Simulation summary

Ba1 Cd2 K2 Te4 (space group C2/m, No. 12) by DFT-PBEsol → electron effective mass 0.20 m_e